crystal	symmetry	system	theory	remark	result
MgAl7	R-3m	(11-20) slab, 5.8 Å thick	GGA-PBEsol	-	calculated energy gap 0.00 eV
CoMnN2	R3m	(11-20) slab, 8.9 Å thick	GGA-PBEsol	doubtful	⟨dNN⟩ 1.759 Å; z_max − z_min of the slab's atomic positions 7.638 Å; closest atom–atom distance 1.681 Å